First-principles data

Tl PKA in InP (ε = +2%) by VASP (LDA) → TDE 9.22 eV, knock-on threshold electron energy 556 keV, formation energy E_f of the Frenkel pair 4.75 eV, defect-pair relaxation volume -3.76 Å3
(001) tetragonal Ga2 Zr1 surface (No. 139) by r²SCAN → surface energy per unit area 1.0 J m-2
Sm3Co2In4 (P-6) by r²SCAN (remark: 4f moments left out) → max. atomic moment 1.70 Bohr magnetons, magnetisation μ_0M 0.00 T, Fermi-level spin polarization magnitude 0.0 %, energy of the lowest non-ferromagnetic order relative to the ferromagnetic state -61 meV per magnetic atom
(0001) hexagonal Cu1 Eu1 P1 surface (No. 194) by r²SCAN → r²SCAN co-adsorption energy of adjacent CH4 fragments 0.63 eV, non-dissociative CH4 adsorption energy with the r2SCAN functional -0.19 eV
H2N–Si–Si–H dimer under −1% strain by VASP (PBE, half hole) → N(1s) core-electron binding energy shift 0.06 eV, 2p core-level shift (CLS) of the left silicon atom 0.73 eV, right-atom Si 2p core level shift 0.32 eV
(201) tetragonal La2 Li1 Rh2 surface (No. 127) by r²SCAN → work function Φ 3.0 eV
monoclinic Al1 Be4 Li1 N4 (No. 10) by r²SCAN → energy above the lowest-energy combination of other phases 28 meV per atom
ZrO2: monoclinic ZrO2 with 2 Al and 1 O added, and 2 Zr removed, in charge state −1, structure a6a5e4 by our DFT code (PBEsol) → energy difference ΔE with respect to the starting configuration -0.05 eV
Heusler LuPd2In (Fm-3m) by r²SCAN → net spin moment 0.0 μB/atom
monoclinic Ni2 Tb2 Y1 (No. 12) by r²SCAN (remark: 4f moments left out) → net spin moment 0.1 μB/atom
Ge with 50% Si, doped with 10^19.85 cm⁻³ Ga, grown at 700 °C by VASP (PBEsol with hybrid band edges) (remark: in holes, at the solubility limit) → log10 of the doping limit in cm⁻³ 19.88
tetragonal Au2 Cs1 Ge2 (No. 139) by GGA-PBE → formation energy per atom -0.2 eV/atom
rhombohedral BaTiO3 (No. 160) by r²SCAN → net spin moment 0.0 μB/atom
(100) cubic Ag2 Al1 Sc1 surface (No. 225) by r2SCAN+rVV10 → surface energy per unit area 1.6 J m-2
orthorhombic Au2 Ba1 O4 (No. 65) by r2SCAN+rVV10 → net spin moment 0.0 μB/atom
tetragonal As1 Ni1 Pt1 (No. 129) by r²SCAN → formation energy per atom -0.2 eV/atom